With B3LYP-D4/C-PCM with no outer waters, we obtain for the aqueous [SnCl₃(OH)₂(H₂O)]⁻ ion (octahedral, S = 0) an oxygen–hydrogen bond length for the most positive hydrogen of 0.974 Å, a zero-point vibrational energy (ZPVE) of 140.5 kJ mol⁻¹ and a Sn coordination number of 6.

Calculations on the gas-phase reaction SF6 → SF5 + F with PBE0-D3(BJ) (remark: not checked against measurements) yield a bond dissociation enthalpy (BDE) at 298 K of 407.3 kJ mol⁻¹ and an entropy change of the reaction at 298 K and 1 bar of 175 J/(mol K).